Zn4P6N12S [I-43m] | r2SCAN meta-GGA | square of the largest thickness-shear coupling factor k: 0.2 % | thin-film piezo coefficient e31f (max.): 0.11 C m⁻² | maximum energy harvesting figure of merit: 0.2 GPa
ZnSe2O5 [Pbcn] | r2SCAN meta-GGA | average volume per atom: 13.4 Å^3/atom
shandite Co3InSnS2 | HSE06 with spin–orbit coupling | intrinsic Seebeck coefficient at 600 K: 362 uV/K | intrinsic Seebeck coefficient at 900 K: 248 uV/K
ZnGaAlTe4 [I-4], holes | r²SCAN with spin–orbit coupling | thermoelectric power (TEP) at 300 K with doping of 1e+18 per cubic centimetre: 484 uV/K | thermoelectric power (TEP) at 300 K with doping of 1e+19 per cubic centimetre: 289 uV/K | thermoelectric power (TEP) at 300 K with doping of 1e+20 per cubic centimetre: 119 uV/K | thermoelectric power (TEP) at 300 K with doping of 1e+21 per cubic centimetre: 37 uV/K
CaH2P4O12 [P21/c] | r2SCAN meta-GGA | mass-specific isochoric heat capacity at 298 K: 0.763 J/(g K)
Ba3CoTa2O9 [P-3m1], at a temperature of 300 K | r²SCAN+U | cubic anharmonic force as a percentage of the harmonic force at classical thermal displacements: 15 | percent of heat-carrying phonon scattering due to four-phonon processes: 6 | percent of lattice heat conduction due to interband phonon tunneling: 8
Co2FeGa [Fm-3m] | r2SCAN meta-GGA | upper limit of the phonon spectrum: 301 cm⁻¹ | DOS-weighted average phonon frequency ω_av: 218 cm⁻¹ | Debye temperature θ_D from the average phonon frequency: 418 K | width of the widest forbidden frequency range between phonon bands: 0 cm⁻¹ | zero-point vibrational energy (ZPVE): 40.5 meV/atom | mass-specific isochoric heat capacity at 298 K: 0.372 J/(g K)
NiMn2O8 [P-3] | r²SCAN+U+rVV10 and HSE06 | total (electronic + ionic) dielectric constant: 5.6